1. neptunium in P4/nmm, (100) facet, film 6.8 angstroms in thickness: MS-B86bl (remark: doubtful: it includes the strain energy of another functional's geometry) surface energy per unit area 2.12 J m-2
2. Al₃Sc₂Si₂ in C2/m: DFT-PBEsol bulk modulus 101 GPa
3. MoNTi in P4/nmm, W substitutional on Mo (W_Mo), on 1 of 8 sublattice sites: DFT-r2SCAN a-axis lattice constant 3.061 Å, c-axis length 7.595 Å, mean shortest interatomic distance from the doping site 2.096 Å, volume change per atom 0.180 %
4. Pt₃SSe₇V in Pm: DFT (LDA) density of electronic states g(E) within roughly 0.4 eV on either side of the Fermi level 0.367 states/eV per atom, spin polarisation in the vicinity of the Fermi level 46.12 %, largest local spin magnetic moment μ_spin 1.569 Bohr magnetons
5. Al₃CuY₂ in P3m1: PET-OMat-S (machine-learned potential) lowest optical-branch frequency at the BZ center (negative for an imaginary mode) 84.90 cm⁻¹
6. BaSrIr2Rh4In8 in P2/m: DFT-r2SCAN density ρ 9.098 g/cm3, mean nearest-neighbour distance 2.830 Å, a-axis lattice constant 7.803 Å, unit-cell parameter b 4.502 Å, c-axis length 10.41 Å, lattice angle β of the conventional cell 104.4 °
7. Ge₃La₄ in I4̄3d, Bi substitutional on Ge (Bi_Ge), on 1 of 12 sublattice sites: SCAN (remark: doubtful) density of electronic states g(E) within roughly 0.4 eV on either side of the Fermi level 0.545 states/eV per atom
8. Ge₂SiY₆Zn₃ in C2/m: DFT-PBEsol bulk modulus 74 GPa
9. Na2UO4 in Pbam: PBEsol+U+D3(BJ) computed minimum direct energy gap 3.025 eV
10. AgMg₂Ni in Fm3̄m: DFT-r2SCAN density of electronic states g(E) within roughly 0.4 eV on either side of the Fermi level 0.409 states/eV per atom
11. Tl2ZrBr6, (001) film, about 12 Å thick (on the ordered crystal's own axes), with Cl for the outermost Br: DFT (LDA) ionization potential (IP) 6.56 eV
12. CaCuO₂ in Cmcm, neutral Ca vacancy (V_Ca), simulation box of 32 atoms: DFT-r2SCAN avg. 1NN radial relaxation around the defect (+ outward, − inward) 0.157 Å, maximum atomic displacement in the host lattice 0.199 Å
13. HfS₆SnTi in Cm, two-dimensional (2D) nanosheet, 1L: HSE06+D3(BJ) (remark: doubtful: it includes the strain energy of another functional's geometry) ΔH_f -1.16 eV atom⁻¹
14. PtPd3 in P-6m2, Au substituting for Pt, 25% Au: DFT-PBEsol density of electronic states g(E) within roughly 0.4 eV on either side of the Fermi level 1.649 states/eV per atom
15. Ni₄Ti₃ in R3̄, Si substitutional on Ti (Si_Ti), on 1 of 12 sublattice sites: DFT-r2SCAN a-axis lattice constant 11.07 Å, c-axis length 5.004 Å, avg. dopant–NN distance (10 neighbors) 2.485 Å, volume change per atom -1.425 %
16. YAgTe2 in P-421m: DD-r2SCANH computed band gap 1.54 eV